DFT results

GaCuGe (P4/nmm, tetragonal)
functional: WC
DOS near EF (about ±0.2 eV): 0.376 states/eV per atom